| crystal | space group | case | method | average lattice thermal conductivity at 300 K for a grain size of 50 nm (BTE, machine-learning potential) [W/(m K)] |
|---|---|---|---|---|
| LiSi₆As₃ | Cc, No. 9 | temperature: 300, grain: 50 | Boltzmann equation in PET-MAD, on a structure that the potential relaxed and DFT didn't | 4.27 |